Simulation summary

Crystal; Functional; Remark; Result
double-layer NiC₂N₂S₂; r2SCAN+rVV10; -; "work of adhesion 0.228 J m⁻²; tangential interface stiffness (K_t) 12.9 GPa/nm; interlayer distance between facing atomic planes 2.77 Å"
hexagonal CdS (101̄0) grown on hexagonal MoTe₂ (0001); r2SCAN+rVV10; -; "interfacial work of separation 0.280 J m⁻²; shortest film–substrate distance 3.38 Å; interfacial dipole 0.430 eV"
P63/mmc Ti2AlC(0001) on P63/mmc Ti3AlC2(0001); r2SCAN+rVV10; -; "interfacial work of separation 4.70 J m⁻²; shortest film–substrate distance 2.86 Å; Φ(Ti₂AlC) − Φ(Ti₃AlC₂) 0.443 eV"
monoclinic SrAl₄O₇ (100) grown on monoclinic CaAl₄O₇ (100); r2SCAN+rVV10; -; "interfacial work of separation 2.86 J m⁻²; shortest film–substrate distance 1.74 Å; interfacial dipole -0.700 eV"
hexagonal Ti (0001) grown on rhombohedral MgTiO₃ (0001); r2SCAN+rVV10; this method failed a lab check: work of separation; interfacial work of separation 2.67 J m⁻²
P63/mmc TaS2(0001) on P4/mmm TiAl(001), fit 3; r2SCAN+rVV10; -; "interfacial work of separation 3.80 J m⁻²; shortest film–substrate distance 2.36 Å; Φ(TaS₂) − Φ(TiAl) 1.39 eV"
cubic Pt (100) grown on hexagonal ScTe (101̄0); r2SCAN+rVV10; -; "interfacial work of separation 2.50 J m⁻²; shortest film–substrate distance 2.50 Å; Φ(Pt) − Φ(ScTe) 2.29 eV"
cubic BaZrO₃ (110) grown on cubic Y₂Ti₂O₇ (110); r2SCAN+rVV10; -; "interfacial work of separation 1.45 J m⁻²; shortest film–substrate distance 1.80 Å; interfacial dipole 0.465 eV"